First-principles data

When Cl on Se's site beside Cl on Se's site across the layer in free-standing monolayer 2H-WSe2 is calculated with rev-vdW-DF2, the favored charge state with the Fermi energy at the gap centre is 0.00 e. When Ni_S defect in a free-standing 1T-HfS2 monolayer is calculated with dielectric-dependent range-separated hybrid r²SCAN (remark: a further charge may be stable), the favored charge state with the Fermi energy at the gap centre is 1 e, the highest accessible stable charge state q is 2 e and the lowest accessible stable charge state q is 0.00 e. We ran dielectric-dependent range-separated hybrid r²SCAN on an adatom of In on free-standing monolayer 1T-PtS2 (remark: a charge is only barely stable) and found that its favored charge state with the Fermi energy at the gap centre is 1 e, its highest accessible stable charge state q is 1 e and its lowest accessible stable charge state q is -1 e. When freestanding monolayer h-BN with Nb substituted at the N site is calculated with rev-vdW-DF2, the favored charge state with the Fermi energy at the gap centre is 0.00 e. When substitutional carbon on the inner nitrogen sublattice of a free-standing MoSi2N4 monolayer is calculated with dielectric-dependent range-separated hybrid r²SCAN, the favored charge state with the Fermi energy at the gap centre is -1 e, the highest accessible stable charge state q is 0.00 e and the lowest accessible stable charge state q is -1 e. We ran r²SCAN+rVV10 on an adatom of Ni on free-standing monolayer GeS (puckered) and found that its favored charge state with the Fermi energy at the gap centre is 0.00 e. We ran hybrid DFT (HSE06) on a pair of substitutional C atoms on adjacent top and bottom S sites in freestanding monolayer 2H-WS2 and found that its favored charge state with the Fermi energy at the gap centre is -1 e, its highest accessible stable charge state q is 0.00 e and its lowest accessible stable charge state q is -2 e. When Pb-for-Te substitution in a freestanding 2H-phase MoTe2 monolayer is calculated with hybrid DFT (HSE06) (remark: a charge is only barely stable), the favored charge state with the Fermi energy at the gap centre is 0.00 e, the highest accessible stable charge state q is 1 e and the lowest accessible stable charge state q is -1 e. When substitutional CH at the S site in a freestanding GaS monolayer is calculated with r²SCAN+rVV10, the favored charge state with the Fermi energy at the gap centre is -1 e. We ran dielectric-dependent range-separated hybrid r²SCAN on W substituting for Mo in an isolated 2H-MoS2 monolayer biaxially stretched by 4% and found that its favored charge state with the Fermi energy at the gap centre is 0.00 e and its sole stable charge state is 0.00 e. When OH on S's site in free-standing monolayer SnS (puckered) is calculated with hybrid DFT (HSE06), the favored charge state with the Fermi energy at the gap centre is 1 e, the highest accessible stable charge state q is 1 e and the lowest accessible stable charge state q is -1 e.